Computed values

[r²SCAN+rVV10] HfO2 [P42/nmc]: work of adhesion to Ag(001) by r2SCAN+rVV10 = 0.85 J/m², energy of the interface with Ag(001) by r2SCAN+rVV10 = 1.99 J/m², wetting ratio with Ag(001) by r2SCAN+rVV10 = 0.33
[r²SCAN+rVV10] Mg2Zn3Si2O8(O2) [C2221], partner: Ag(001), face: (0 1 0) (remark: relaxed again to a b axis 6% shorter than its try's): work of adhesion to Ag(001) by r2SCAN+rVV10 = 1.09 J/m²
[r²SCAN+rVV10] delafossite CuGaO2 [R-3m], partner: Ag(001), face: (0 0 1): work of adhesion to Ag(001) by r2SCAN+rVV10 = 2.45 J/m², wetting ratio with Ag(001) by r2SCAN+rVV10 = 0.96, energy of the interface with Ag(001) by r2SCAN+rVV10 = 1.27 J/m²
[r²SCAN+rVV10] Hf2InBiO8 [P2, monoclinic], partner: Ag(001): work of adhesion to Ag(001) by r2SCAN+rVV10 = 1.71 J/m², wetting ratio with Ag(001) by r2SCAN+rVV10 = 0.67
[r²SCAN+rVV10] Nb2Sn2O7 [C2/m, monoclinic]: work of adhesion to Ag(001) by r2SCAN+rVV10 = 0.50 J/m², energy of the interface with Ag(001) by r2SCAN+rVV10 = 1.14 J/m², wetting ratio with Ag(001) by r2SCAN+rVV10 = 0.19
[r²SCAN+rVV10] ordered Ga0.25Al0.75P [P-43m, cubic]: work of adhesion to Ag(001) by r2SCAN+rVV10 = 1.27 J/m², wetting ratio with Ag(001) by r2SCAN+rVV10 = 0.50
[r²SCAN+rVV10] BN [F-43m], partner: Ag(001): work of adhesion to Ag(001) by r2SCAN+rVV10 = 0.60 J/m², wetting ratio with Ag(001) by r2SCAN+rVV10 = 0.23, energy of the interface with Ag(001) by r2SCAN+rVV10 = 3.99 J/m²
[r²SCAN+rVV10] rosiaite (PbSb2O6), partner: Ag(001): work of adhesion to Ag(001) by r2SCAN+rVV10 = 0.40 J/m², wetting ratio with Ag(001) by r2SCAN+rVV10 = 0.16, energy of the interface with Ag(001) by r2SCAN+rVV10 = 1.44 J/m²